Computed values

* monoclinic tin(II) sulfide (SnS) (#11), point defect Se(S), 1 of 16 replaced: r2SCAN (remark: doubtful: it includes the strain energy of another functional's geometry) energy of substitution 0.13 eV
* trigonal Ta4Nb2C3 (#157), point defect Nb(i)[0], relative to the pure elements, supercell of 27 atoms: PBEsol energy of formation 7.19 eV
* monoclinic Co2PdPtNi5 (#8): rMS-RPBEl computed energy band gap 0.00 eV
* NiAuSn4 (P4/mmm), (101) surface, 3.7 Å film: HSE06 (remark: doubtful: it includes the strain energy of another functional's geometry) E_surf 0.51 J/m2
* tetragonal Sr2FeO3Br (#129): HSE06+D3(BJ) maximum atom-resolved spin moment 4.157 μ_B
* ScHfZr6 (P-6m2), neutral Hf-on-Zr antisite (site 2 of 2), 24-atom cell, from the pure elements: r2SCAN+SOC (remark: doubtful: it includes the strain energy of another functional's geometry) energy of formation 0.03 eV
* rhombohedral Al2B2P3Sb (#160), point defect Sb(P)[0] (site 3 of 3), relative to the pure elements, supercell of 32 atoms: SCAN (remark: doubtful: it includes the strain energy of another functional's geometry) energy of formation 0.58 eV
* InAl5N3As3 (Cm), Sb substituting for As (site 2 of 3), 11.1% Sb: PBEsol density of electronic states g(E) within roughly 0.4 eV on either side of the Fermi level 0.083 states/eV per atom
* monoclinic AgIn4Bi (#6), point defect Pb(In) (site 3 of 4), with 25% lead: LDA density of electronic states g(E) within roughly 0.4 eV on either side of the Fermi level 0.442 states/eV per atom
* Sc2AgAl2 (P4/mbm): mBEEF density of electronic states g(E) within roughly 0.4 eV on either side of the Fermi level 0.650 states/eV per atom
* arsenic(III) telluride (As2Te3), 2D form: HSE06 valence band maximum below the vacuum level 5.17 eV
* Ca2Cu8Sb3As (Amm2): r2SCAN mean interatomic distance between arsenic and its 6 nearest neighbouring atoms 2.508 Å
* tetragonal MnFe2PdNi2 (#123): BEEF-vdW density of electronic states g(E) within roughly 0.2 eV on either side of the Fermi level 0.775 states/eV per atom, spin polarization near the Fermi level -60.86 %, maximum atom-resolved spin moment 3.422 μ_B
* tetragonal BaVNiP2 (#119), (100) surface plane, 7.7 Å thick film: r2SCAN electron work function 3.78 eV
* trigonal FeAlF6 (#163), point defect V(Fe)[0], 48-atom supercell: DD-RSH-CAM (remark: doubtful) computed maximum gap around the Fermi energy 5.401 eV
* orthorhombic Sc3RuGa2Al2Zn (#38): PBEsol density of electronic states g(E) within roughly 0.4 eV on either side of the Fermi level 0.684 states/eV per atom, polycrystalline shear modulus in the Voigt-Reuss-Hill approximation 52.31 GPa, aggregate Young's modulus Y (VRH) 134.3 GPa, frequency of the highest optical mode at Γ in the computed cell 358.7 cm-1, Sc3RuGa2Al3–Sc3RuGa2Zn3 mixing energy (P-62m endmembers as reference) -0.142 meV per atom, Poisson's ratio (Voigt–Reuss–Hill average) 0.283
* monoclinic MgGa2GeO6 (#15): GAM computed energy band gap 2.50 eV
* monoclinic Ag2SiS3 (#14): DD-PBE0 computed maximum gap around the Fermi energy 2.715 eV, computed energy gap between occupied and unoccupied states 2.715 eV
* hexagonal Y3RhPd2Sn3 (#189), (10-10) surface plane, 19.5 Å thick film: LDA electron work function 3.09 eV
* orthorhombic Pb3Sn2SeTe4 (#44), (100) surface plane, 8.9 Å thick film: r2SCAN+rVV10 electron affinity χ 3.89 eV
* hexagonal Ca3CoIn3Sn2 (#189), point defect Sn(Ca)[0], relative to the pure elements, supercell of 27 atoms: PET-OMAD-S (machine-learned potential) energy of formation 1.02 eV
* monoclinic Mg2Pb3S5 (#12), point defect S(Pb)[0] (site 2 of 2), 40-atom supercell: HSE12 computed maximum gap around the Fermi energy 1.303 eV, computed energy gap between occupied and unoccupied states 1.303 eV
* monoclinic Co2PtNi8 (#12), (001) surface plane, 10.7 Å thick film: vdW-DF-C09 (remark: doubtful: it includes the strain energy of another functional's geometry) E_surf 3.52 J/m2
* tetragonal ZnMnAsO (#129), point defect O(i)[0], 32-atom supercell: r2SCAN maximum host-atom displacement 0.589 Å